[OFR2] Zr2Rh12AlGa (space group I4/mmm) (remark: doubtful: it includes the strain energy of another functional's geometry): formation energy per atom = -0.5 eV/atom
[HSE06 hybrid DFT] monoclinic Cu2In2SiGeSe8 (space group C2, no. 5): formation energy per atom = -0.5 eV/atom
[r2SCAN+D3(BJ)] orthorhombic NbW3S6Se2 (space group Amm2, no. 38): mean atomic volume = 19 A^3/atom
[HISS] CaYPt2, (110) thin film, slab thickness of about 10 Å, indexed in the ordered cell, Ca atoms nearest the surface replaced with Sc: theoretical E_gap = 0.0 eV
[rev-vdW-DF2] rhombohedral ScGeBiTe4 (space group R3m, no. 160), 2D form, 1 layer thick: formation energy per atom = -0.5 eV/atom
[DFT (PBEsol)] MnFe2Co2 (space group Fmmm): electronic DOS in a window of about ±0.2 eV centered on the Fermi energy = 1.382 states/eV per atom, spin polarisation near the Fermi level = -18.51 %, largest local magnetic moment (spin contribution) = 2.243 μ_B
[BEEF-vdW] (1 0 0) tetragonal NaAcPb2S4 surface (space group I4/mmm, no. 139), 11.8 Å thin film (remark: doubtful: it includes the strain energy of another functional's geometry): surface energy = 0.4 J m-2
[r2SCAN meta-GGA] monoclinic InMoO4F (space group C2/m, no. 12), substitutional As on the O site (As_O) (site 3 of 3), 1/16 substitution: substitution energy = 4.9 eV